DFT results

FeCo₂NiPd₄ (space group Pm)
functional: DFT-PBEsol
mean nearest-neighbour (NN) distance of nickel for a coordination number of 12: 2.631 angstrom
mean nearest-neighbour (NN) distance of palladium for a coordination number of 12: 2.639 angstrom

Fe3Pt6Ni2Ag (space group C2/m)
functional: DFT-PBE
mean nearest-neighbour (NN) distance of nickel for a coordination number of 12: 2.712 angstrom
mean nearest-neighbour (NN) distance of silver for a coordination number of 12: 2.758 angstrom

VMoCoNi3 (space group C2)
functional: DFT-PBE
mean nearest-neighbour (NN) distance of nickel for a coordination number of 12: 2.558 angstrom
mean nearest-neighbour (NN) distance of cobalt for a coordination number of 12: 2.557 angstrom

RhCo₂Ni₂ (space group Immm)
functional: DFT-PBEsol
mean nearest-neighbour (NN) distance of nickel for a coordination number of 12: 2.518 angstrom